Within r2SCAN+U, the (10-10) surface of BaMn2F6 [P-31m] (ending in half a plane of BaF2 over Mn) is found to have a moment within spheres of topmost atoms (Mn) of 4.09 μB.
Within r2SCAN, a (100)-oriented surface of manganese ditelluride (MnTe<sub>2</sub>) [Pnnm, no. 58] (Te termination above Mn) is found to have a tensile surface stress averaged over directions of 1.0 N/m.
Within HSE06, the Ga<sub>i</sub>–Sc<sub>Ga</sub> complex in α-gallium(III) nitride (remark: Sc_Ga–Ga_i(+1) has rearranged away from the named sites; the host may rearrange around Sc_Ga–Ga_i(-1)) is found to have a transition level above valence band (+1/-1) of 2.98 eV and a transition level below conduction band (+1/-1) of 0.22 eV.
Within r2SCAN with HSE06 band edges, Li on Mg's site in MgZnS2 [P-4m2] is found to have an emission width at 300 K (electron capture at charge 0) of 0.43 eV.
The Pr<sub>Cd</sub> defect in ordered Mg<sub>0.5</sub>Cd<sub>0.5</sub>Te [P-4m2, no. 115] (at the chemical potential limit most favorable to the defect) was studied in r2SCAN+rVV10 with HSE06 band edges (remark: further charges may be stable), where its formation energy with Fermi level at valence band top (charge +1) equals 0.03 eV, its formation energy with Fermi level at valence band top (charge -1) equals 4.51 eV, its formation energy with Fermi level at valence band top (charge -2) equals 7.53 eV and its formation energy with Fermi level at valence band top (charge -3) equals 10.09 eV.
Within r2SCAN with HSE06 band edges, the Sc<sub>Mg</sub> defect in magnesium sulphide (MgS) [R3m, no. 160] (lattice site 3a (0 0 0.22), growth environment most favourable for its incorporation) (remark: further charges may be stable) is found to have a formation energy with Fermi level at valence band top (charge +1) of -2.19 eV.
Within r2SCAN+rVV10, a chemically disordered alloy of SnSe<sub>1.848</sub>O<sub>0.152</sub> [P-3m1, no. 164] is found to have a volume of 25.8 Å³/atom.
A chemically disordered alloy of Gd<sub>0.75</sub>Y<sub>1.25</sub>WO<sub>6</sub> [P2<sub>1</sub>2<sub>1</sub>2<sub>1</sub>, no. 19] was studied in r2SCAN, where its volume equals 13.2 Å³/atom.
Within r2SCAN with HSE06 band edges, the N<sub>S</sub> defect in Mg<sub>6</sub>SeS<sub>5</sub> [C2/m, no. 12] (4g (0, 0.33, 0), in the defect's most favourable growth limit) is found to have a formation energy with Fermi level in mid gap of 1.01 eV.
Within r2SCAN+U, a (011)-oriented surface of cobalt sulphate (CoSO<sub>4</sub>) [Pnma, no. 62] (O termination above a half-occupied layer of Co and O) is found to have an outer atoms move out from slab middle (O) of 0.06 Å.
Within r2SCAN+U, a chemically disordered alloy of CaCu<sub>3</sub>Mn<sub>2</sub>Ti<sub>2</sub>O<sub>12</sub> [Im-3, no. 204] is found to have a mixing energy of -1.1 meV/atom, an interaction parameter of -0.022 eV per shared site, a net spin moment of 0.15 μB/atom, a density of 5.37 g/cm³ and a volume above Vegard's law of 0.0 %.
Mg on Hg's site in Mg4HgS5 [R3m] (in the growth that favours it most) was studied in r2SCAN with HSE06 band edges (remark: Its formation energy is below zero at every Fermi level, so either the crystal takes up this defect in bulk, or a competing phase that would limit it isn't listed), where its formation energy with Fermi level in mid gap equals -0.15 eV.